First-principles data

rhombohedral Mg2Cu3Sb (space group R-3m) by r²SCAN-L => formation energy per atom -0.04 eV atom⁻¹
rhombohedral RaGa2Br6 (space group R3) by PET-MAD-S 1.6+D3(BJ) (machine-learned potential) => formation energy per atom -1.53 eV atom⁻¹
rhombohedral Tl6WO12 (space group R-3) by DFT (PBEsol) => formation energy per atom -1.03 eV atom⁻¹
monoclinic SrPb2O2F2 (space group C2/m) by DFT (LDA) (remark: doubtful: it includes the strain energy of another functional's geometry) => formation energy per atom -2.43 eV atom⁻¹
orthorhombic FrK3Br4 (space group Cmmm) by DFT (PBEsol) => formation energy per atom -1.82 eV atom⁻¹
trigonal NaInS2 (space group P-3m1) by DFT (PBEsol) => formation energy per atom -0.91 eV atom⁻¹
orthorhombic Ba4SbAs (space group Cmcm) by WC (remark: doubtful: it includes the strain energy of another functional's geometry) => formation energy per atom -0.95 eV atom⁻¹
CaAuAg (space group Imm2) by hybrid DFT (HSE06) => formation energy per atom -0.49 eV atom⁻¹